[r2SCAN] Co3C2 in Immm: density = 6.91 g/cm³, energy above competing phases = 421 meV/atom, cohesive energy = 5.46 eV/atom, states at Fermi level = 0.29 per eV per atom
[r²SCAN+rVV10] RhVS4 in No. 20: density = 4.37 g/cm³, energy above competing phases = 83 meV/atom, cohesive energy = 4.60 eV/atom, states at Fermi level = 0.07 per eV per atom
[r2SCAN] Na2TcPb in No. 187: density = 5.76 g/cm³, energy above competing phases = 49 meV/atom, cohesive energy = 2.94 eV/atom, states at Fermi level = 0.48 per eV per atom
[r²SCAN+rVV10] Th2N2Te in No. 139: density = 9.42 g/cm³, energy above competing phases = -360 meV/atom, cohesive energy = 7.08 eV/atom; vs experimental value: density 9.44 g/cm³ (U2N2Sb type, X-ray density, X-ray diffraction)
[r²SCAN+rVV10] YBiIn2O6 in No. 57: density = 7.47 g/cm³, energy above competing phases = 17 meV/atom, cohesive energy = 5.19 eV/atom
[r²SCAN+rVV10] ZnGaAlSe4 in I-4: density = 4.78 g/cm³, energy above competing phases = 2 meV/atom, cohesive energy = 3.62 eV/atom
[r²SCAN+rVV10] In2TeSe5 in No. 1: density = 5.51 g/cm³, energy above competing phases = 23 meV/atom, cohesive energy = 3.07 eV/atom
[PBEsol] ZrMoGa3 in No. 15: density = 8.04 g/cm³, states at Fermi level = 0.48 per eV per atom
[r²SCAN+rVV10] Sb2Po2Te in No. 12: density = 7.59 g/cm³, energy above competing phases = 16 meV/atom, cohesive energy = 2.65 eV/atom
[r2SCAN] Y3MgSn2 in No. 131: density = 5.28 g/cm³, energy above competing phases = 39 meV/atom, cohesive energy = 4.14 eV/atom, states at Fermi level = 0.63 per eV per atom
[r2SCAN] Sc3B in No. 194: density = 2.88 g/cm³, energy above competing phases = 292 meV/atom, cohesive energy = 4.61 eV/atom, states at Fermi level = 0.66 per eV per atom
[HSE06+D3] V3As2Se3 in P21/m: density = 6.06 g/cm³